CsCuF₃ [#127], (100)-oriented surface, thickness t = 12.9 Å by r2SCAN => valence band maximum below the vacuum level 6.41 eV
Ga₄AlN₃P₂ [#5], (100)-oriented surface, thickness t = 15.4 Å by vdW-DF3-opt2 => valence band maximum below the vacuum level 5.60 eV
LaOAt, atomically thin sheet by PBEsol => valence band maximum below the vacuum level 5.95 eV
CdSiSb₂, thin film exposing the (110) face, film thickness ~9 Å, plane indexed on the ordered lattice, P replacing the outermost Sb atoms by r2SCAN => valence band maximum below the vacuum level 5.11 eV
RbMnVCl₆ [#149], (11-20)-oriented surface, thickness t = 6.3 Å by HSE06 => valence band maximum below the vacuum level 7.62 eV
V₃AgS₆ [#148], (11-20)-oriented surface, thickness t = 10.9 Å by HSE06 => valence band maximum below the vacuum level 6.05 eV
SnPtO₄, neutral point defect V_{O} (next to 1 Pt and 2 Sn) in a sheet, 36-atom supercell by PBEsol (remark: doubtful) => valence band maximum below the vacuum level 7.01 eV
lanthanum lutetium oxide [#156], (11-20)-oriented surface, thickness t = 7.5 Å by HSE06@PBE => valence band maximum below the vacuum level 5.47 eV
magnesium boron nitride [#123], (110)-oriented surface, thickness t = 4.4 Å by r2SCAN => valence band maximum below the vacuum level 4.29 eV
As2Se3, sheet by PBEsol+D3(BJ) => valence band maximum below the vacuum level 5.09 eV
B5As3Sb2 [C2], (100) surface, 11.7 Å film by LDA => valence band maximum below the vacuum level 5.41 eV
MgZn3O4 [I4/mmm], (100) surface, 6.4 Å film by PBEsol+D3(BJ) => valence band maximum below the vacuum level 4.66 eV
Rb₂NaIrCl₆ [#164], (11-20)-oriented surface, thickness t = 14.0 Å by BLYP => valence band maximum below the vacuum level 4.97 eV
InAl₃P₂Sb₂ [#156], (11-20)-oriented surface, thickness t = 8.3 Å by SCAN+rVV10 => valence band maximum below the vacuum level 5.32 eV
CaGe₂As₂ [#166], atomically thin sheet, number of layers: 2 by rVV10 => valence band maximum below the vacuum level 4.08 eV
CaB₂C₂ [#140], (100)-oriented surface, thickness t = 8.0 Å by GAM => valence band maximum below the vacuum level 4.93 eV
La₂C₂O [#15], (010)-oriented surface, thickness t = 8.6 Å by r2SCAN => valence band maximum below the vacuum level 2.04 eV
HgIn4As4Se [R3m], (11-20) surface, 8.6 Å film by r2SCAN => valence band maximum below the vacuum level 5.30 eV
UCrO₄ [#14], (001)-oriented surface, thickness t = 8.0 Å by HSE06 => valence band maximum below the vacuum level 5.55 eV
ZrTi2GeO8 [Cmm2], (010) surface, 9.9 Å film by HSE06 => valence band maximum below the vacuum level 8.07 eV
Tl₂HgBr₄ [#12], (110)-oriented surface, thickness t = 8.4 Å by PBEsol => valence band maximum below the vacuum level 6.12 eV
MgCdSSe [Pmn21], (100) surface, 4.2 Å film by r²SCAN+rVV10 => valence band maximum below the vacuum level 6.49 eV
α-tellurium dioxide, (100)-oriented surface, thickness t = 12.1 Å by r²SCAN+D4 => valence band maximum below the vacuum level 5.97 eV
SrCaO₂ [#123], (110)-oriented surface, thickness t = 7.4 Å by r2SCAN => valence band maximum below the vacuum level 3.78 eV
SrCuBiSe₃ [#11], (010)-oriented surface, thickness t = 4.1 Å by HSE06 => valence band maximum below the vacuum level 5.11 eV
CsTl₂NbTe₄ [#121], (100)-oriented surface, thickness t = 8.2 Å by HSE06 => valence band maximum below the vacuum level 5.72 eV
MgHgS₂, thin film exposing the (010) face, film thickness ~9 Å, plane indexed on the ordered lattice, Cd replacing the outermost Hg atoms by HISS+SOC => valence band maximum below the vacuum level 6.87 eV
MgCd₄O₅ [#139], (001)-oriented surface, thickness t = 11.5 Å by r2SCAN => valence band maximum below the vacuum level 4.74 eV
CdInSbS [#160], (11-20)-oriented surface, thickness t = 11.0 Å by LDA => valence band maximum below the vacuum level 5.15 eV
Cs2KIrH6 [Fm-3m], (110) surface, 6.2 Å film by HSE06 => valence band maximum below the vacuum level 3.78 eV
Cd4S3Te [Cm], (010) surface, 4.2 Å film by HSE06 => valence band maximum below the vacuum level 6.51 eV
SnPt2Se6 [P-31m], sheet, 1 layer by HSEsol => valence band maximum below the vacuum level 6.35 eV